DFT results

We ran r2SCAN on CoLu$_3$Mn$_2$Si$_3$ (P4/nmm) and found that its D$_{calc}$ is 8.28 g/cc, its cohesive energy per atom is 4.90 eV/atom and its N(E$_F$) is 0.56 per eV per atom.
We ran r2SCAN+rVV10 on C$_4$PtRb$_2$ (P$\bar{3}$m1) and found that its D$_{calc}$ is 3.67 g/cc, its E$_{hull}$ (compound itself excluded from the hull) is 252 meV per atom and its cohesive energy per atom is 5.37 eV/atom.
We ran r2SCAN+U on MnTc(BO3)2 (R-3) and found that its D$_{calc}$ is 4.60 g/cc.
When MoRuSi (Pnma) is calculated with r2SCAN, the D$_{calc}$ is 8.94 g/cc, the cohesive energy per atom is 5.93 eV/atom and the N(E$_F$) is 0.50 per eV per atom.
When CaGe$_4$Ru (I4/mcm) is calculated with r2SCAN, the D$_{calc}$ is 5.99 g/cc, the E$_{hull}$ (compound itself excluded from the hull) is 119 meV per atom, the cohesive energy per atom is 4.28 eV/atom and the N(E$_F$) is 0.34 per eV per atom.
When Co$_2$MnPt (P4/mmm) is calculated with r2SCAN, the D$_{calc}$ is 11.64 g/cc, the cohesive energy per atom is 4.80 eV/atom and the N(E$_F$) is 0.561 per eV per atom.
When Ba$_2$CeO$_6$Pa (C2/m) is calculated with r2SCAN, the D$_{calc}$ is 6.98 g/cc, the E$_{hull}$ (compound itself excluded from the hull) is -55 meV per atom and the cohesive energy per atom is 6.72 eV/atom.
We ran r2SCAN on BeH$_3$Na perovskite and found that its D$_{calc}$ is 1.58 g/cc and its cohesive energy per atom is 2.49 eV/atom.
We ran LAK on Ba$_3$Cs$_4$Mg$_{10}$P$_{10}$ (I4/mmm) and found that its D$_{calc}$ is 3.46 g/cc and its E$_{hull}$ (compound itself excluded from the hull) is 34 meV per atom.
We ran r2SCAN+U on MnO$_5$V$_2$ (C2/c) and found that its D$_{calc}$ is 3.97 g/cc and its E$_{hull}$ (compound itself excluded from the hull) is 32 meV per atom.
When CaLaNi$_{10}$ (P6/mmm) is calculated with r2SCAN, the D$_{calc}$ is 7.74 g/cc, the E$_{hull}$ (compound itself excluded from the hull) is -3 meV per atom, the cohesive energy per atom is 4.54 eV/atom and the N(E$_F$) is 0.76 per eV per atom.
We ran r2SCAN on Ag$_3$AuP$_6$ (P$\bar{1}$) and found that its D$_{calc}$ is 6.03 g/cc, its E$_{hull}$ (compound itself excluded from the hull) is 2 meV per atom and its cohesive energy per atom is 3.31 eV/atom.
When Ca2BeF6 (C2) is calculated with r2SCAN+rVV10, the D$_{calc}$ is 3.10 g/cc, the E$_{hull}$ (compound itself excluded from the hull) is 51 meV per atom and the cohesive energy per atom is 5.50 eV/atom.
When In$_2$MgP$_4$Si (Pmn2$_1$) is calculated with r2SCAN, the D$_{calc}$ is 3.62 g/cc, the E$_{hull}$ (compound itself excluded from the hull) is 3 meV per atom and the cohesive energy per atom is 3.54 eV/atom.
We ran r2SCAN on cubic cesium manganese trifluoride and found that its D$_{calc}$ is 5.03 g/cc, its E$_{hull}$ (compound itself excluded from the hull) is -19 meV per atom and its cohesive energy per atom is 4.29 eV/atom.
When N$_3$VZn$_2$ (Cmc2$_1$) is calculated with r2SCAN, the D$_{calc}$ is 5.40 g/cc, the E$_{hull}$ (compound itself excluded from the hull) is -125 meV per atom and the cohesive energy per atom is 4.26 eV/atom.
We ran r2SCAN+U on CoMnO$_4$V (Cm) and found that its D$_{calc}$ is 5.03 g/cc, its E$_{hull}$ (compound itself excluded from the hull) is 64 meV per atom and its N(E$_F$) is 0.04 per eV per atom.
When NaTe$_4$ (P$\bar{1}$) is calculated with r2SCAN+rVV10, the D$_{calc}$ is 5.46 g/cc, the E$_{hull}$ (compound itself excluded from the hull) is 56 meV per atom, the cohesive energy per atom is 2.55 eV/atom and the N(E$_F$) is 0.38 per eV per atom.
We ran r2SCAN+rVV10 on NaGa(CO3)(OH)2 (Imma) and found that its D$_{calc}$ is 3.11 g/cc, its E$_{hull}$ (compound itself excluded from the hull) is 8 meV per atom and its cohesive energy per atom is 4.76 eV/atom.
We ran r2SCAN on CoFe$_2$NPd (Pmma) and found that its D$_{calc}$ is 8.59 g/cc, its E$_{hull}$ (compound itself excluded from the hull) is 36 meV per atom, its cohesive energy per atom is 4.72 eV/atom and its N(E$_F$) is 0.53 per eV per atom.
Experiment gives BaCoF4 (Cmc21) a density of 4.98 g/cm³ (single crystal). We ran r2SCAN on BaCoF4 (I-42m) and found that its D$_{calc}$ is 4.27 g/cc and its cohesive energy per atom is 4.82 eV/atom.
We ran r2SCAN+rVV10 on Cl$_3$RbSc (Imma) and found that its D$_{calc}$ is 2.99 g/cc, its E$_{hull}$ (compound itself excluded from the hull) is 58 meV per atom, its cohesive energy per atom is 4.07 eV/atom and its N(E$_F$) is 0.42 per eV per atom.
As measured, Ba3As2 (phase not stated) has a density of 4.1 g/cm³ (288 K). We ran PBEsol on barium arsenide (Ba$_3$As$_2$) (I$\bar{4}$2d) and found that its D$_{calc}$ is 5.18 g/cc.
Measurements on Ni2P (P-62m) find a density of 7.331 g/cm³ (x-ray). When hexagonal dinickel phosphide is calculated with r2SCAN, the D$_{calc}$ is 7.54 g/cc, the E$_{hull}$ (compound itself excluded from the hull) is 33 meV per atom, the cohesive energy per atom is 4.72 eV/atom and the N(E$_F$) is 0.64 per eV per atom.